Computed values

When Tl<sub>2</sub>PbBeCl<sub>6</sub> in #146 is calculated with r²SCAN+rVV10, the energy spacing of the two uppermost valence bands is 0.23 eV.

When Sr3Au4In2Ga2 in P-3m1 is calculated with DFT (r2SCAN), the volume-specific absorption cross-section σ<sub>abs</sub>/V of a small sphere in H₂O (400–700 nm) is 25 μm²/μm³ and the volume-specific absorption cross-section σ<sub>abs</sub>/V of a small sphere in H₂O (700–1350 nm) is 6.8 μm²/μm³.

We ran r²SCAN+rVV10 on Pb<sub>2</sub>(HF<sub>2</sub>)(PF<sub>6</sub>)F<sub>2</sub> in #2 and found that its elastic stiffness constant C<sub>11</sub> is 94.9 GPa, its elastic stiffness constant C<sub>12</sub> is 15.6 GPa, its elastic stiffness constant C<sub>13</sub> is 35.2 GPa, its elastic stiffness constant C<sub>22</sub> is 90.4 GPa, its elastic stiffness constant C<sub>23</sub> is 26.2 GPa and its elastic stiffness constant C<sub>33</sub> is 66.3 GPa.

We ran DFT (r2SCAN) on CaC<sub>2</sub>O<sub>4</sub> in #53 and found that its elastic stiffness constant C<sub>44</sub> is 8.1 GPa, its elastic stiffness constant C<sub>55</sub> is 26.7 GPa and its elastic stiffness constant C<sub>66</sub> is 0.7 GPa.